MACE-MPA-0 (machine-learned potential) run on V5Ni (P63/mmc) finished: bulk elastic modulus = 134 GPa
SevenNet-0+D3(BJ) (machine-learned potential) run on Hg₄Sn₄PNAs₆ (P1) finished: bulk elastic modulus = 48 GPa
MACE-MPA-0 (machine-learned potential) run on BaCa₃Te₄ (Cmmm) finished: bulk elastic modulus = 35 GPa
PET-OMat-S (machine-learned potential) run on Rh3Ni3Ag2Al8 (P4/mmm), on the lattice of Rh3Ni3Cu2Al8 finished: bulk elastic modulus = 198 GPa
DFT (PBEsol) run on La₂RhPdB₂N₂ (P-4m2) finished: bulk elastic modulus = 172 GPa
DFT (PBEsol) run on Fe₂CoPdNi₄ (P4/mmm) finished: bulk elastic modulus = 217 GPa
SevenNet-0 (machine-learned potential) run on RbClF6 (R-3m) (remark: doubtful: it relaxed to a cell whose proportions differ from the given one's by over 8%) finished: bulk elastic modulus = 9 GPa
r2SCAN meta-GGA run on NiFe₂TiO₆ (R3) (remark: doubtful) finished: bulk elastic modulus = 208 GPa
PET-MAD-S 1.6 (machine-learned potential) run on RuPd4Zn5 (P4/mmm) finished: bulk elastic modulus = 143 GPa
DFT (PBEsol) run on ZrWV₂C₄ (C2/m) finished: bulk elastic modulus = 300 GPa
HSE06 hybrid DFT run on Ba₂SrI₆ (P-62m) finished: bulk elastic modulus = 24 GPa
r2SCAN meta-GGA run on CdFeRh₄Al₂ (P4/mmm) finished: bulk elastic modulus = 200 GPa
PET-OMAD-S (machine-learned potential) run on NiAs-type zirconium monotelluride (P6₃/mmc) finished: bulk elastic modulus = 97 GPa
DFT (PBEsol) run on ZnAl₂B₆ (P6/mmm) finished: bulk elastic modulus = 191 GPa
DFT (PBEsol) run on Hf4Ru3Zn (P4/mmm) finished: bulk elastic modulus = 184 GPa
SG4 run on InAl₃P₂Sb₂ (Cmm2) finished: bulk elastic modulus = 65 GPa
DFT (PBEsol) run on MgCoCu₂B (P4/mmm) finished: bulk elastic modulus = 146 GPa
DFT (PBEsol) run on HgGaSbTe (R3m) finished: bulk elastic modulus = 46 GPa
HISS run on KSbF6 (R-3) finished: bulk elastic modulus = 12 GPa
SevenNet-l3i5 (machine-learned potential) run on Fe₇Ni (Fm-3m) (remark: not the ground state) finished: bulk elastic modulus = 154 GPa
PET-OMat-S (machine-learned potential) run on Ta₂Au (C2/m), on the lattice of V2Au finished: bulk elastic modulus = 384 GPa
DFT (PBEsol) run on Ga₂SiSe (I-42d) finished: bulk elastic modulus = 62 GPa
Stillinger-Weber (force field) run on Zn₅HgS₆ (P1) (remark: doubtful: it relaxed to a cell whose proportions differ from the given one's by over 8%) finished: bulk elastic modulus = 145 GPa
PET-OMAD-S (machine-learned potential) run on Cu₂Sc₄AsPSe₄ (C222) finished: bulk elastic modulus = 66 GPa